DFT results

Compound & System & Functional & Remark & Result \\
\hline
P21/c monoclinic phase of HfO$_2$ with Bi dopants at 12.5% of cation sites and charge-neutralizing O vacancies at 3.12% of sites & stress-free, Hf$_{28}$Bi$_4$O$_{62}$ SQS supercell, one configuration & r2SCAN+rVV10 & - & mean Born effective charge of Bi 4.38 e; mean Born effective charge of Hf 5.18 e; mean Born effective charge of O -2.62 e \\
SiBCN glass (H atomic fraction 8%, model stoichiometry Si$_{28}$B$_{24}$N$_{54}$C$_8$H$_{10}$) & reaction B-C + H2 → B-H + H-C of one molecule with one B-C bond, local environment of one bond selected as typical: 1.61 Å long, 2 N and 1 C on the attacked B, 1 B and 3 Si on the outgoing C, whose other bonds lie at 102°, 110° and 132° to it & transition-state theory on r2SCAN+rVV10 & not checked against measurements; the glass is a bond-switching model; other bonds change too; no tunnelling or back reaction & log10 of the prefactor in s⁻¹ (including the zero-point term, 25 °C) 8.9; log10 of the prefactor in s⁻¹ (including the zero-point term, 400 °C) 9.2; log10 of the prefactor in s⁻¹ (including the zero-point term, 900 °C) 9.2 \\